Computed values

| compound | space group | system | method | calculated lowest direct band-gap energy E_dir [eV] |
|---|---|---|---|---|
| ordered Sr0.5Ca0.5PdO3 | Amm2 | under uniaxial strain of -2.4% in the [010] direction | DD-PBE0 | 1.565 |
| Tl2YBiS4 | P2/m | - | HSE | 1.836 |
| ordered Ga0.625Al0.375As | R3m | - | EV93 | 1.278 |
| Ba4Sb2S | I4/mmm | - | r²SCAN | 1.043 |